crystal & case & functional & remark & result \\
\hline
Pt(acac) adsorbed on Pt(111) & acac: acetylacetonate & r2SCAN+rVV10//rev-vdW-DF2 & the same calculation in rev-vdW-DF2 missed its lab check & formation energy (reference phases: Pt(s), CH$_4$(g), H$_2$O(g), H$_2$(g)) 5.93 eV \\
Si adatom on Ru(10$\bar{1}$1) & - & RPBE//rev-vdW-DF2 & the same calculation in rev-vdW-DF2 missed its lab check & formation energy referenced to gas-phase SiH$_4$ and H$_2$ -1.67 eV \\
Ta(N(CH$_3$)$_2$)4 adsorbed on a (10$\bar{1}$2)-oriented, silicon-terminated TaSi$_2$ substrate & - & RPBE//rev-vdW-DF2 & the same calculation in rev-vdW-DF2 missed its lab check & formation energy (reference phases: Ta(s), CH$_4$(g), NH$_3$(g), H$_2$(g)) 9.21 eV \\
adsorbed CHNH$_2$ on Ir(111) & - & optB88-vdW//rev-vdW-DF2 & the same calculation in rev-vdW-DF2 missed its lab check & reaction energy to form it from the gases CH$_4$, NH$_3$ and H$_2$ 0.29 eV \\